Calculated properties

When the (1 0 0) surface plane of ThTe [Fm-3m, #225] is calculated with DFT-r2SCAN, the surface formation energy is 0.49 J/m². When GeS [Pca21, #29] is calculated with DFT-HSE06, the calculated VBM–CBM gap is 1.34 eV. As measured, GeS (Pnma) has a band gap of 1.8 eV (300 K). We ran r2SCAN+rVV10 on SnSiS3 [Pna21, #33] and found that its magnetic moment per atom is 0.00 μB/atom. We ran DFT-r2SCAN on BaAuIn [Pnma] and found that its volume per atom is 28.8 Å³ per atom. When HfN/HfO2 (2.4 nm)/SiO2 (0.5 nm) with 2 N in the oxygen plane is calculated with drift-diffusion with the PBEsol/HSE06 barrier, the threshold voltage V_th is -0.0816 V and the Q_ch/q is 13.4 10¹²/cm². When HfPd2Ag [I4/mmm, #139] is calculated with DFT-r2SCAN, the calculated density is 12.61 g/cc, the decomposition energy (negative if stable) is 49 meV atom⁻¹, the energy of cohesion is 4.94 eV per atom and the N(E_F) is 0.37 per eV per atom. We ran LDA on CH3/Cl/SiH3-terminated Si(111) (1:1:1) at a strain of −1% and found that its E_grafting is -0.237 eV per site. When HfAuGa [P-6m2, #187] is calculated with DFT-r2SCAN, the B_0 is 146 GPa. When a neutral Zn vacancy (V_Zn) in Zn6S5 [I-4m2, #119] (under zinc-rich conditions) is calculated with DFT-r2SCAN, the ΔE_f is 1.32 eV. When the (11-20) surface plane of LiBaRh [P63/mmc, #194] is calculated with DFT-PBE, the surface formation energy is 0.29 J/m². We ran PBEsol on HfO2: the (−111) surface of monoclinic HfO2 with 1 N and 3 H added, and 2 O removed, structure 06e667 and found that its energy relative to the starting structure is -1.51 eV. We ran DFT-HSE06 on Rh(AsF6)F2 [P-1] and found that its calculated VBM–CBM gap is 3.44 eV. When N on O's site in ZnPtV2O8 [Pmma] is calculated with DFT-r2SCAN, the width of the acceptor-related luminescence band at room temperature is 0.48 eV and the Huang-Rhys factor of the defect is 5.5. When TmRhSb [Pnma] is calculated with DFT-PBEsol, the calculated density is 10.87 g/cc and the N(E_F) is 0.46 per eV per atom. We ran DFT-r2SCAN on Dy6Ni16Si7 [Fm-3m, #225] and found that its formation energy per atom is -0.69 eV per atom. We ran DFT-PBE on the (100) surface of Sc2Ru [I4/mcm] and found that its surface formation energy is 1.34 J/m².